- CaHf₂O₅ (Cmcm): DFT (PBE) atomic volume 15 A^3/atom